DFT results

Crystal, Space group, System, Method, Remark, Result, observed
CsCuS2, Immm, -, r2SCAN, -, volume 28 Å3/atom, -
Sr2BC3N3, No. 11, -, r2SCAN, -, magnetic moment per atom 0.0 Bohr magnetons per atom, -
PdNi2Se2, No. 139, -, r2SCAN, -, calculated density 8.14 g/cm3; energy above the lowest-energy combination of other phases 20 meV per atom; cohesive energy (E_coh) 3.97 eV atom⁻¹, -
copper(II) fluoride, No. 33, -, constrained RPA (on PBEsol's bands without spin), -, Hubbard parameter U of the frontier d bands in the constrained random-phase approximation 8.1 eV; intra-atomic exchange parameter J_cRPA for the frontier d states 0.65 eV; U/W for the frontier d manifold in the constrained random-phase approximation 3.12; interionic electron-transfer cost normalised to the hopping-induced spread of the orbitals 4.06, -
Al3ZnTa2, No. 194, -, r2SCAN, -, bulk modulus B 166 GPa, -
Sc2MnGa6, Fm-3m, transition: Curie, PBE linear response, -, linear-response Curie–Weiss temperature Θ_CW 678 K; spin-wave bandwidth (linear response) 240 meV, -
HfOSe, P4/nmm, -, r2SCAN, -, volume 18 Å3/atom, -
Co3Ta3B2P, No. 174, -, r2SCAN, -, magnetic moment per atom 0.0 Bohr magnetons per atom, -
Ti2Fe3O8, No. 12, -, r2SCAN, -, maximum local magnetic moment 3.92 μB; magnetisation μ_0M 0.00 T; magnetic energy difference ΔE = E_other − E_FM (lowest-energy other order) -11 meV per magnetic atom, -
FeGe2AsO8, No. 65, -, r²SCAN+U, -, magnetic moment per atom 0.0 Bohr magnetons per atom, -
Lu2O6, No. 194, start: r²SCAN, GW (G0W0@r²SCAN), -, calculated E_g 6.4 eV, -
silicon diarsenide, No. 42, -, r²SCAN+rVV10, -, magnetic moment per atom 0.0 Bohr magnetons per atom, -
CsCl-type indium arsenide, -, -, PBE, -, calculated density 6.88 g/cm3; energy above the lowest-energy combination of other phases 428 meV per atom; cohesive energy (E_coh) 2.46 eV atom⁻¹; density of states at the Fermi level 0.58 per eV per atom, "InAs (F-43m): cohesive energy = 145 kcal/mol; InAs (cubic, F-43m): density = 5.667 g/cm³ (300 K)"
chalcopyrite lithium indium diselenide, -, -, r²SCANh, -, calculated direct band gap 2.69 eV; calculated density 4.44 g/cm3; energy above the lowest-energy combination of other phases -77 meV per atom, "LiInSe2 (orthorhombic, Pna21): band gap = 2.86 eV (direct), density = 4.47 g/cm³"
CdLiP7, No. 150, -, r2SCAN, -, volume 28 Å3/atom, -
AgTmTe2, No. 166, -, HSEsol, 4f levels left out, calculated E_g 1.4 eV, -
ZnLu3N, No. 221, -, r2SCAN, -, magnetic moment per atom 0.0 Bohr magnetons per atom, -
CsSnI2Br, Pnma, -, r²SCAN+rVV10, -, calculated E_g 0.8 eV, CsSnI2Br (phase not stated): optical gap = 1.37 eV (Tauc plot)
Sc2OS, P63/mmc, -, PBE, -, volume 14 Å3/atom, -
Na2PbO3, Immm, -, r2SCAN, -, elastic shear modulus 57 GPa; Young's modulus 139 GPa, -
VScAg2S4, No. 51, -, r2SCAN, -, volume 21 Å3/atom, -
PtPdSi, No. 62, -, r2SCAN, -, volume 15 Å3/atom, -
AgTlF4, No. 119, -, HSE06, -, calculated direct band gap 2.15 eV, -
Li5CN3, No. 156, no spin, r2SCAN, -, calculated density 1.73 g/cm3; cohesive energy (E_coh) 3.91 eV atom⁻¹, -